DFT results

compound & system & functional & d$_{TS}$(Co-H), breaking bond [Å] & modulus of the imaginary harmonic frequency of the transition structure on a rigid slab [1/cm] & Q$_{ads}$^TS (Bader, net) [e] & zero-point energy correction to the forward activation energy [eV] \\
\hline
reaction CoH(tmeda)Cl* → Co(tmeda)Cl* + H* on Al/Co-terminated CoAl(110) & tmeda: tetramethylethylenediamine & rev-vdW-DF2 & 2.54 & 395 & -0.66 & -0.04 \\